## aqueous cleavage of the Si-Si bond of SiH3-SiH3 (a cluster model of silicon) by F⁻ with NH4⁺, 3 additional explicit water molecules, 1 M preassociated etchant, associative pathway
ωB97M-V/SMD//B3LYP-D4 results
remark: this method missed its lab check
Gibbs free energy of the product complex relative to the separated reactants at 25 °C: -41.2 kJ mol⁻¹

## adsorbed 1,5-COD layer on Rh(111), 1.57 nm² cell, cod: 1,5-cyclooctadiene
r2SCAN+rVV10//rev-vdW-DF2 results
remark: not checked against measurements; the surface itself rearranges; at best metastable in rev-vdW-DF2; a forced packing, past saturation; the slab's lower magnetic state isn't used
mean adsorption energy per adsorbate at 5.1 per nm² (negative values mean binding): 1.17 eV

## hydroxylated monoclinic ZrO2(-111), with 4.5 bridging OH per nm², reaction [C2H3O2]* + Zr(NMe2)4 → NMe2* + [C2H3O2]Zr(NMe2)3* (Zr(NMe2)4 = tetrakis(dimethylamido)zirconium) at a full inhibitor layer of acetic acid (bound by AcOH + OH* → C2H3O2* + H2O; 4.5 per nm²), less one molecule per cell,, 1.33 nm² cell
rev-vdW-DF2//r2SCAN+rVV10 results
remark: not checked against measurements; from a constrained structure, not a true saddle; the constraint may raise the top
E$_{TS}$ relative to the separated reactants: 0.40 eV
activation energy from the adsorbed state: 1.23 eV

## Ta at the Σ7 (0001) twist grain boundary in hcp Ru, one solute atom per 1.33 nm²
RPBE results
remark: only its sign in r2SCAN was checked against measurements
free-surface minus interface segregation energy per solute atom (Rice-Wang, negative = embrittling), with the most stable site on either fracture surface: -0.10 eV

## sphalerite-structure Al$_{0.75}$Sc$_{0.25}$N:Ga (25 at.% of cations), zero external stress, random alloy modelled by one Al$_{24}$Sc$_{12}$Ga$_{12}$N$_{48}$ SQS
r2SCAN+rVV10 results
effective coordination number around Al: 4.0
mean bond length at Al sites: 1.907 Å
effective coordination number around Sc: 4.0
mean bond length at Sc sites: 2.065 Å
effective coordination number around Ga: 4.0
mean bond length at Ga sites: 1.957 Å

## the reaction SiH3CH2CHCH2* → CH2CHCH2* + SiH3* on Ni-terminated δ-Ni2Si(100) (axes b < a < c)
harmonic transition-state theory on rev-vdW-DF2 results
remark: this method missed its lab check on barriers; the barrier may be too low, as DFT didn't follow the whole path; it probably has a faster way to split
log10 of the forward rate constant in s⁻¹ at 200 °C: 0.4
log10 of the forward rate constant in s⁻¹ at 300 °C: 2.7
log10 of the forward rate constant in s⁻¹ at 400 °C: 4.3
log10 of the site-normalized backward rate constant in s⁻¹ at unit coverages, 300 °C: 0.5
log10 γ at 300 °C, γ = reaction probability per gas-surface collision: 0.0

## 4H-carborundum, Os-on-Si substitution, k-type Si site, M = 1 μB (q = +1), M = 0 μB (q = 0), metastable structure at q = 0
HISS results
offset ΔQ of the potential energy curve minima for charge states +1 and 0: 0.55 amu^½ Å
maximum ionic displacement between the +1 and 0 charge states: 0.04 Å

## amorphous In-Zn oxide (In:Zn = 1:1), In atom (bonded to 6 O; 3.35 Å from the defect) at an O vacancy holding two H (charge 0; as two H on metals; the missing O was bonded to 2 In and 1 Zn; nearest metals Zn at 1.9 Å, In at 2.0 Å, In at 2.1 Å, In at 3.1 Å and In at 3.4 Å)
DFT (r2SCAN) results
remark: not checked against measurements; a learned potential made the glass; includes a lasting rearrangement of the glass; with the core hole its sign may differ
initial-state contribution to the In 1s binding energy shift from the average over In atoms in the defect-free film: 0.02 eV
initial-state ΔBE(In 1s) vs. the same atom without the defect: -0.12 eV